- AlLiC2O6 (R-3): MACE-MPA-0 (machine-learned potential) (remark: without LO-TO splitting) ω_max(Γ) 1378 cm⁻¹
- lanthanum silver lead antimonide (La2AgPbSb4) (P-4m2): DFT-LDA enthalpy of formation -0.6 eV/atom
- Mo3SnS8 (Pmm2): DFT-LDA mean density of states in a window of roughly ±0.4 eV centred on EF 0.225 states/eV per atom
- magnesium tin bromide (Mg2SnBr6), two-dimensional crystal, -0.8% biaxial strain in its plane: HSE03 calculated lowest direct band-gap energy E_dir 3.858 eV
- vanadium tungsten nitride (VWN2) (Pmm2), -0.8% uniaxial strain along [001]: r2SCAN meta-GGA cell volume per atom 9 Å3/atom
- SnSb2Te4 (R-3m), -0.8% biaxial strain in the (0001) plane: rev-vdW-DF2 (remark: doubtful: the gap is so narrow that the bands may be crossed or inverted) calculated lowest direct band-gap energy E_dir 0.119 eV
- tantalum niobium selenide (TaNbSe5) (Pm): DFT (PBE) cell volume per atom 29 Å3/atom
- intermetallic Ni2SnBi (P-6m2): revPBE (remark: doubtful) average Fermi velocity 6.165 10⁵ m/s